DFT results

* VFe14Zn (Cmmm): DFT-r2SCAN volume 12 A^3/atom
* Y4ZnBi (F-43m): DFT-r2SCAN number of interstitial electrons per formula unit 0.25
* CuZnF6 (R-3): DFT-r2SCAN calculated bandgap energy 0.0 eV
* Fe2Rh3Zn (P4/mmm): DFT-r2SCAN maximum ρλ over the transport axes 29.4 ×10⁻¹⁶ Ω m², current spin polarization 66 %
* In₃Mg₅ (Fmmm): DFT-r2SCAN L* (CIELAB colour) 94, color coordinate a* -2, CIELAB b* 1, C*ab 2
* Cu₅CsSe₃ (Pmma): DFT-r2SCAN principal component of the electric field gradient at the cesium site 8.55 ×10²¹ V/m², EFG asymmetry parameter η at the Cs site 0.46, absolute value of eQV_zz/h at the cesium nucleus 0.709 MHz, Cs NQR frequency ν_NQR (highest line) 0.149 MHz
* Cs2Li3GaS4 (Ibam): DFT-r2SCAN electron DOS effective mass 0.48 m₀, 300 K effective density of conduction-band states NC 8.4e+18 per cm³, energy offset of the second conduction band from the first 0.35 eV, mh 2.4 m₀, effective hole mass for density of states calculations 2.4 m₀, effective density of states in the valence band at 300 K 9.2e+19 per cm³
* MnCsO₄ (Pnma): DFT-r2SCAN absolute value of eQV_zz/h at the manganese nucleus 5.44 MHz, Mn NQR frequency ν_NQR (highest line) 1.59 MHz
* Fe4O5F3 (P1): r2SCAN+U electron effective mass m* 1.80 m₀
* BiCa₃P (Pnma): r2SCAN+rVV10 calculated Eg^dir 1.37 eV, calculated band gap with SOC 1.08 eV
* Au₅Pd₆Te (Immm): DFT-r2SCAN small-sphere absorption in water over the 400–700 nm range 20 μm²/μm³, small-sphere absorption in water over the 700–1350 nm range 4.6 μm²/μm³
* VSb₃P₆O₂₄ (P1): r2SCAN+U electron effective mass m* 0.77 m₀